With r2SCAN, we obtain for SrRhIrGa2(103) surface (I-4m2) (Rh termination above Ga and, on the other side, Ir termination above Ga) an average surface formation energy of 1.31 J m-2 and a mean direction-averaged surface stress (tensile positive) of 0.4 N/m.
Calculations on the (101) surface of EuIrSi3 (I4mm) (ending in Si over Si and Ir and, on the other side, ending in Eu over Si) with r2SCAN yield an average surface formation energy of 1.37 J m-2 and a mean direction-averaged surface stress (tensile positive) of 1.4 N/m.
With r2SCAN, we obtain for Sc6Ru7Al16(100) surface (Fm-3m) (Sc4Ru3 termination above 4 Al and, on the other side, 4 Al termination above 4 Al and Sc) an average surface formation energy of 1.91 J m-2 and a mean direction-averaged surface stress (tensile positive) of 1.6 N/m.
With r2SCAN, we obtain for the (001) surface of LaSi5 (C2/m) (ending in La over Si and, on the other side, ending in Si over Si and Si) an average surface formation energy of 0.94 J m-2 and a mean direction-averaged surface stress (tensile positive) of 0.3 N/m.
Calculations on FeGa4Al(001) surface (I4/mcm) (Al termination above 2 Ga and, on the other side, 2 Ga termination above Fe) with r2SCAN yield an average surface formation energy of 1.14 J m-2 and a mean direction-averaged surface stress (tensile positive) of 0.8 N/m.
With r2SCAN, we obtain for antiperovskite Ca3BiN(210) surface (Pm-3m) (CaBi termination above Ca2N and, on the other side, Ca2N termination above CaBi) an average surface formation energy of 1.14 J m-2 and a mean direction-averaged surface stress (tensile positive) of 0.3 N/m.
Calculations on YCr6Ge6(100) surface (Amm2) (2 Ge termination above Ge and, on the other side, Ge termination above 3 Cr) with r2SCAN yield an average surface formation energy of 1.37 J m-2 and a mean direction-averaged surface stress (tensile positive) of 1.4 N/m.
Calculations on the (110) surface of CuZr2S4 (Fd-3m) (ending in ZrS2 over CuZrS2 and, on the other side, ending in CuZrS2 over ZrS2) with r2SCAN yield an average surface formation energy of 1.01 J m-2 and a mean direction-averaged surface stress (tensile positive) of 0.5 N/m.
Calculations on D03 Fe3Co(100) surface (2 Fe termination above FeCo and, on the other side, FeCo termination above 2 Fe) with r2SCAN yield an average surface formation energy of 2.74 J m-2 and a mean direction-averaged surface stress (tensile positive) of 2.5 N/m.
Calculations on YRu2Si2(001) surface (I4/mmm) (Si termination above 2 Ru and, on the other side, Y termination above Si) with r2SCAN yield an average surface formation energy of 1.69 J m-2 and a mean direction-averaged surface stress (tensile positive) of 0.0 N/m.
With r2SCAN, we obtain for BaIrSn3(101) surface (I4mm) (Ba termination above Sn and Ir and, on the other side, Sn termination above Sn and Ir) an average surface formation energy of 0.84 J m-2 and a mean direction-averaged surface stress (tensile positive) of 1.1 N/m.
Calculations on the (10-11) surface of HfTiN2 (R-3m) (ending in Hf over N and, on the other side, ending in N over Ti) with r2SCAN yield an average surface formation energy of 2.46 J m-2 and a mean direction-averaged surface stress (tensile positive) of 0.5 N/m.
With r2SCAN, we obtain for the (111) surface of MnAl10 (Fd-3m) (ending in 3 Al over MnAl3 and, on the other side, ending in 3 Al over 3 Al and 6 Al) an average surface formation energy of 0.90 J m-2 and a mean direction-averaged surface stress (tensile positive) of 2.3 N/m.
With r2SCAN, we obtain for the (001) surface of AgCuHgSiS4 (I-4) (ending in Ag (out of AgCu) over 2 S and, on the other side, ending in Cu (out of AgCu) over 2 S) an average surface formation energy of 0.33 J m-2 and a mean direction-averaged surface stress (tensile positive) of 0.1 N/m.
Calculations on the (100) surface of NdOs4P12 (Im-3) (ending in 4 P over 4 Os and, on the other side, ending in NdP4 over 4 P) with r2SCAN yield an average surface formation energy of 1.43 J m-2 and a mean direction-averaged surface stress (tensile positive) of -0.3 N/m.
Calculations on Sc6Bi5Te(010) surface (C2/m) (Sc2Bi2 termination above Sc2Bi2 and, on the other side, Sc2BiTe termination above Sc2Bi2) with r2SCAN+rVV10 yield an average surface formation energy of 1.11 J m-2 and a mean direction-averaged surface stress (tensile positive) of 1.1 N/m.
Calculations on ordered Ga0.875Al0.125P(110) surface (F-43m) (Ga4P4 termination above Ga3AlP4 and, on the other side, Ga3AlP4 termination above Ga4P4) with r2SCAN yield an average surface formation energy of 0.93 J m-2, an offset of the empty surface band minimum below the bulk CBM of 0.48 eV and a mean direction-averaged surface stress (tensile positive) of 0.6 N/m.
With r2SCAN, we obtain for the (010) surface of Y2Ni2In (Cmmm) (ending in Y over Ni and, on the other side, ending in In over Y) an average surface formation energy of 1.25 J m-2 and a mean direction-averaged surface stress (tensile positive) of 0.5 N/m.
With r2SCAN, we obtain for Ca2Pd2Si(111) surface (Fdd2) (a half-occupied layer of CaPd termination above Ca) an average surface formation energy of 1.03 J m-2 and a mean direction-averaged surface stress (tensile positive) of 1.2 N/m.
With r2SCAN, we obtain for the (110) surface of Mg2HgCdS4 (I-42m) (ending in HgCdS2 over Mg2S2 and, on the other side, ending in Mg2S2 over HgCdS2) an average surface formation energy of 0.51 J m-2, an occupied surface-state level above the bulk VBM of 0.25 eV and a mean direction-averaged surface stress (tensile positive) of 0.0 N/m.
Calculations on Zr6SnBi2(0001) surface (P-62m) (Zr3Sn termination above Zr3Bi2 and, on the other side, Zr3Bi2 termination above Zr3Sn) with r2SCAN yield an average surface formation energy of 1.55 J m-2 and a mean direction-averaged surface stress (tensile positive) of 1.3 N/m.
With r2SCAN, we obtain for the (0001) surface of VCr3Al2C2 (P3m1) (ending in Al over Cr, C, Cr, Al and Cr and, on the other side, ending in V over C) an average surface formation energy of 2.50 J m-2 and a mean direction-averaged surface stress (tensile positive) of 0.8 N/m.
Calculations on C15 HfZn2(100) surface (2 Zn termination above Hf and, on the other side, Hf termination above 2 Zn) with r2SCAN yield an average surface formation energy of 1.92 J m-2 and a mean direction-averaged surface stress (tensile positive) of 1.7 N/m.
With r2SCAN, we obtain for Ho2NiSn6(010) surface (Cmmm) (2 Sn termination above Ni and, on the other side, Ho termination above Sn) an average surface formation energy of 0.89 J m-2 and a mean direction-averaged surface stress (tensile positive) of -0.2 N/m.
Calculations on Hf3Zr2Fe2(20-1) surface (C2/m) (Hf termination above Fe and, on the other side, 2 Zr termination above Hf) with r2SCAN yield an average surface formation energy of 1.81 J m-2 and a mean direction-averaged surface stress (tensile positive) of 1.3 N/m.
With r2SCAN, we obtain for WNi6Ga(101) surface (P4/mmm) (2 Ni termination above WNi and, on the other side, NiGa termination above 2 Ni) an average surface formation energy of 2.63 J m-2 and a mean direction-averaged surface stress (tensile positive) of 2.6 N/m.
Calculations on YPd2Ge(010) surface (Pnma) (YGe termination above Pd and, on the other side, Pd termination above Pd) with r2SCAN yield an average surface formation energy of 1.53 J m-2 and a mean direction-averaged surface stress (tensile positive) of 1.0 N/m.
With r2SCAN, we obtain for the (001) surface of Ca2MgMoO6 (P21/c) (ending in Ca2O2 over 2 O and, on the other side, ending in 2 O over MgMo) an average surface formation energy of 1.27 J m-2, an occupied surface-state level above the bulk VBM of 0.78 eV and a mean direction-averaged surface stress (tensile positive) of 1.0 N/m.
Calculations on MgMnPd6(114) surface (I4mm) (MgMnPd6 termination above MgMnPd6) with r2SCAN yield an average surface formation energy of 1.43 J m-2 and a mean direction-averaged surface stress (tensile positive) of 1.6 N/m.
Calculations on Remeika phase La3Rh4Sn13(111) surface (3 Sn termination above La3Rh4 and, on the other side, 3 Sn termination above Sn) with r2SCAN yield an average surface formation energy of 0.96 J m-2 and a mean direction-averaged surface stress (tensile positive) of 0.6 N/m.
With r2SCAN, we obtain for LaRh3Si2(010) surface (Imma) (LaRh termination above Si and, on the other side, Si termination above 2 Rh) an average surface formation energy of 1.90 J m-2 and a mean direction-averaged surface stress (tensile positive) of 1.4 N/m.
With r2SCAN, we obtain for the (0001) surface of LiSmGe (P-62m) (ending in Sm3Ge over Li3Ge2 and, on the other side, ending in Li3Ge2 over Sm3Ge) an average surface formation energy of 1.44 J m-2 and a mean direction-averaged surface stress (tensile positive) of 0.4 N/m.